compound  space group  theory  result
Ni2CoSe4  Imma  r²SCAN  electric field gradient Vzz at Co -2.73 ×10²¹ V/m²; Co-site field-gradient asymmetry parameter 0.19; Co quadrupolar coupling magnitude 27.8 MHz; highest nuclear quadrupole resonance frequency of cobalt 5.93 MHz
Co3NiAlGe3  R3  r²SCAN  electric field gradient Vzz at Ge -9.20 ×10²¹ V/m²; Ge-site field-gradient asymmetry parameter 0.51; Ge quadrupolar coupling magnitude 43.6 MHz; highest nuclear quadrupole resonance frequency of germanium 7.12 MHz
Fr2KYF6  Fm-3m  r²SCAN  electric field gradient Vzz at Fr 0.00 ×10²¹ V/m²; electric field gradient Vzz at K 0.00 ×10²¹ V/m²; electric field gradient Vzz at Y 0.00 ×10²¹ V/m²; electric field gradient Vzz at F 0.153 ×10²¹ V/m²; F-site field-gradient asymmetry parameter 0.00
Co2Ni7Pt2  C2/m  r²SCAN  electric field gradient Vzz at Co 2.26 ×10²¹ V/m²; Co-site field-gradient asymmetry parameter 0.83; Co quadrupolar coupling magnitude 22.9 MHz; highest nuclear quadrupole resonance frequency of cobalt 4.55 MHz
Ag5GaBr8  I-4m2  r2SCAN+rVV10  electric field gradient Vzz at Ga 2.31 ×10²¹ V/m²; Ga-site field-gradient asymmetry parameter 0.00; Ga quadrupolar coupling magnitude 9.56 MHz; highest nuclear quadrupole resonance frequency of gallium 4.78 MHz
NiMnSe2  P-3m1  r²SCAN  electric field gradient Vzz at Ni 0.78 ×10²¹ V/m²; Ni-site field-gradient asymmetry parameter 0.00; Ni quadrupolar coupling magnitude 3.06 MHz; highest nuclear quadrupole resonance frequency of nickel 1.53 MHz; electric field gradient Vzz at Mn -1.09 ×10²¹ V/m²; Mn-site field-gradient asymmetry parameter 0.00
BaCaLa2Ru  P4/mmm  r²SCAN  electric field gradient Vzz at Ba 1.91 ×10²¹ V/m²; Ba-site field-gradient asymmetry parameter 0.00; Ba quadrupolar coupling magnitude 10.9 MHz; highest nuclear quadrupole resonance frequency of barium 5.45 MHz; electric field gradient Vzz at Ca -6.14 ×10²¹ V/m²; Ca-site field-gradient asymmetry parameter 0.00
Cs2BaPb2Se4  C2/m  r2SCAN+rVV10  electric field gradient Vzz at Cs -5.13 ×10²¹ V/m²; Cs-site field-gradient asymmetry parameter 0.50; Cs quadrupolar coupling magnitude 0.425 MHz; highest nuclear quadrupole resonance frequency of cesium 0.089 MHz; electric field gradient Vzz at Ba -5.35 ×10²¹ V/m²; Ba-site field-gradient asymmetry parameter 0.13
Zr4AlGe  P4/mcc  r²SCAN  electric field gradient Vzz at Zr 6.84 ×10²¹ V/m²; Zr-site field-gradient asymmetry parameter 0.24; Zr quadrupolar coupling magnitude 29.1 MHz; highest nuclear quadrupole resonance frequency of zirconium 8.63 MHz; electric field gradient Vzz at Al 1.34 ×10²¹ V/m²; Al-site field-gradient asymmetry parameter 0.00
BaPd2AgIn4  R-3m  r²SCAN  electric field gradient Vzz at Ba 0.98 ×10²¹ V/m²; Ba-site field-gradient asymmetry parameter 0.00; Ba quadrupolar coupling magnitude 5.59 MHz; highest nuclear quadrupole resonance frequency of barium 2.79 MHz; electric field gradient Vzz at Pd 1.13 ×10²¹ V/m²; Pd-site field-gradient asymmetry parameter 0.00
ScZrPt2Sn2  R3m  r²SCAN  electric field gradient Vzz at Sc -0.58 ×10²¹ V/m²; Sc-site field-gradient asymmetry parameter 0.00; Sc quadrupolar coupling magnitude 3.06 MHz; highest nuclear quadrupole resonance frequency of scandium 0.656 MHz; electric field gradient Vzz at Zr 0.89 ×10²¹ V/m²; Zr-site field-gradient asymmetry parameter 0.00
VMnGe  Pnma  r²SCAN  electric field gradient Vzz at V -1.31 ×10²¹ V/m²; V-site field-gradient asymmetry parameter 0.82; V quadrupolar coupling magnitude 1.65 MHz; highest nuclear quadrupole resonance frequency of vanadium 0.328 MHz; electric field gradient Vzz at Mn 1.95 ×10²¹ V/m²; Mn-site field-gradient asymmetry parameter 0.33
Lu3O2F5  Pnma  r²SCAN  electric field gradient Vzz at O -0.76 ×10²¹ V/m²; O-site field-gradient asymmetry parameter 0.28; O quadrupolar coupling magnitude 0.471 MHz; highest nuclear quadrupole resonance frequency of oxygen 0.139 MHz
LiLa2MoO6  P21/c  r2SCAN+U  electric field gradient Vzz at Li 0.092 ×10²¹ V/m²; Li-site field-gradient asymmetry parameter 0.27; Li quadrupolar coupling magnitude 0.089 MHz; highest nuclear quadrupole resonance frequency of lithium 0.045 MHz; electric field gradient Vzz at La -11.4 ×10²¹ V/m²; La-site field-gradient asymmetry parameter 0.19
RaAl2O4  P6322  r²SCAN  electric field gradient Vzz at Ra -25.0 ×10²¹ V/m²; Ra-site field-gradient asymmetry parameter 0.00; electric field gradient Vzz at Al 0.69 ×10²¹ V/m²; Al-site field-gradient asymmetry parameter 0.00; Al quadrupolar coupling magnitude 2.46 MHz; highest nuclear quadrupole resonance frequency of aluminum 0.739 MHz
CaYIrGa  Amm2  r²SCAN  electric field gradient Vzz at Ca -2.15 ×10²¹ V/m²; Ca-site field-gradient asymmetry parameter 0.19; Ca quadrupolar coupling magnitude 2.12 MHz; highest nuclear quadrupole resonance frequency of calcium 0.453 MHz; electric field gradient Vzz at Y -6.39 ×10²¹ V/m²; Y-site field-gradient asymmetry parameter 0.72